Q: What does DFT-r2SCAN give for a Zn atom (bonded to 4 O; 2.44 Å from the defect) at an O vacancy holding two H (charge 0; as two H on metals; the missing O was bonded to 4 Zn; nearest metals Zn at 1.9 Å, Zn at 1.9 Å, Zn at 2.3 Å, Zn at 2.4 Å and Zn at 3.1 Å) in In-Zn-O in the amorphous phase (In:Zn at. ratio 1:5) (remark: not checked against measurements; a learned potential made the glass; with the core hole its sign may differ)?
A: The initial-state Zn 1s core-level binding energy shift relative to the Zn average in the defect-free film is 0.10 eV and the ΔE$_{B}$(Zn 1s, initial state) with respect to the same site in the defect-free cell is -0.01 eV.

Task: estimate the rev-vdW-DF2 result for SiH$_{3}$SiHSiH$_{3}$ on Si-terminated Mo$_{3}$Si(110) with 8.9 Cl atoms per nm² preadsorbed (cell cross-section 1.35 nm^2) (remark: the layer rearranges into a higher form than its reference, and a lower one may exist).
Answer: shortest adsorbate-surface Si-Si bond length 2.46 Å, shortest interfacial Si–Mo bond, adsorbate Si to surface Mo 2.65 Å, shortest interfacial H–Mo bond, adsorbate H to surface Mo 1.89 Å, longest Si–H bond in the adsorbed species 1.63 Å and longest Si-Si bond length in the adsorbate 2.45 Å

Q: What does ωB97X-D3(BJ) give for the gas-phase abstraction pathway from Hf(CH$_{3}$O)$_{4}$ + OH to Hf(CH$_{3}$O)$_{3}$(HCHO) + H$_{2}$O?
A: The net atomic charge of Hf in the first product by Hirshfeld partitioning is 0.89 e, the r(O–H) for the bond formed in the second product is 0.96 Å, the O-H Mayer BO (bond formed, product 2) is 1.00 and the Hirshfeld charge at the O center of the second product is -0.33 e.

Q: What does r2SCAN on HSE06 geometries give for a sodium atom occupying an aluminum lattice site (Na$_{\mathrm{Al}}$) in α-Al$_{2}$O$_{3}$ (R$\bar{3}$c) (charge +1, spin 3/2, about C3 symmetry, nucleus: Al with 6 O at 1.85 to 1.97 Å, 2.92 Å from the atom with the most spin, mean of 3 alike) (remark: the ground state is unsure; the isotropic part lacks core polarization)?
A: The a$_{iso}$(²⁷Al) is -2.55 MHz and the b(²⁷Al) = (A$_{∥}$ − A$_{iso}$)/2 is 0.24 MHz.

Q: What does harmonic transition-state theory on optB88-vdW//rev-vdW-DF2 give for the reaction Ti(N(CH3)2)Cl2* → Ti(N(CH3)2)Cl* + Cl* on Si/Ti-terminated C54-TiSi2(131) (axes a < b < c) (remark: the same calculation in rev-vdW-DF2 missed its lab check on barriers)?
A: The log10 k$_{fwd}$ (s⁻¹) at 200 °C is 4.1, the log10 k$_{fwd}$ (s⁻¹) at 300 °C is 5.7, the log10 k$_{fwd}$ (s⁻¹) at 400 °C is 6.8 and the log10 of the reverse rate constant in s⁻¹ at 300 °C, per site at unit coverages is 5.0.

Q: What does DD-PBE0 on HSE06 geometries give for the carbon–fluorine complex (C$_{\mathrm{O}}$–F$_{\mathrm{O}}$) in m-O$_{2}$Zr (charge 0, spin 1/2, on the O site with 4 Zr at a mean 2.21 Å and the O site with 3 Zr at a mean 2.09 Å, about C1 symmetry, nucleus: Zr with 6 O at 2.07 to 2.33 Å and 1 C at 2.20 Å, 2.2 Å from the atom with the most spin) (remark: this charge is never the stable one)?
A: The net spin within the atom's Voronoi cell is 0.004 electrons.

Q: What does HSE06 on r2SCAN+rVV10 geometries give for wurtzite AlN alloyed with Be and Ti at 4.17% and 4.17% of the cation sites, respectively (0 GPa, one Al$_{44}$Be$_{2}$Ti$_{2}$N$_{48}$ quasirandom supercell, spatially uniform +P to −P switching through P6_3/mmc)?
A: The computed bandgap energy (at the transition state) is 3.1 eV.

Q: What does LC-ωPBE-D3(BJ)/SMD//B3LYP-D4 give for Sn–O bond cleavage in Sn(OH)$_{3}$-OSn(OH)$_{3}$ (a cluster model of SnO$_{2}$) by HF together with H$_{3}$O⁺ in aqueous solution (pathway via initial coordination of the entering group to the metal, an alternative to the lowest one located, 3 additional explicit waters, preassembled etchant at 1 mol/L) (remark: this method missed its lab check; the metal has fewer neighbors than in many solids, so may react far more easily than its film; the metal may hold too few waters; ωB97M-V's barriers on metals are below measured ones; forms with a further bridge, which can be much lower, were left out)?
A: The largest free energy barrier at 25 °C measured from the reactants or any preceding minimum is 45.1 kJ/mol.